DFT results

crystal, symmetry, system, method, remark, ionisation energy [eV], experimental value
Si (silicon), -, "(001) slab, 5.5 Å thick hydrogen-passivated film", vdW-DF-cx, -, 5.44, -
wurtzite aluminum antimonide(10-10) surface, -, d_slab = 3.8 Å, DFT (PBE), -, 5.22, AlSb (F-43m): ionisation energy 5.2 eV
NaBiSSe(11-20) surface, R3m, d_slab = 6.1 Å, DFT (PBE), -, 4.62, -
HgZnSe2(11-20) surface, P3m1, d_slab = 8.3 Å, revPBE, -, 5.51, -
Bi2Sb2SeSTe4, Cm, "2D sheet, thickness 1 layer", PBE+D3(BJ), doubtful, 5.64, -
InGa2Al2Sb5(11-20) surface, R3m, d_slab = 8.9 Å, DFT (r2SCAN), -, 4.91, -
CuPt-ordered InGaP2(11-20) surface, R3m, d_slab = 8.0 Å, PBE+D3, -, 5.33, -
LiCuS2(100) surface, Pnnm, d_slab = 11.7 Å, HSEsol, -, 6.38, -